DFT results

crystal, symmetry, case, method, remark, energy of formation [eV per atom]
Ag2SbAlSe4, Ama2, -, r2SCAN meta-GGA, -, -0.36
WMo3S4Se2Te2, No. 156, "P3m1 site ordering, fraction of unlike pairs = 4%", vdW-DF-cx, doubtful: it includes the strain energy of another functional's geometry, -0.69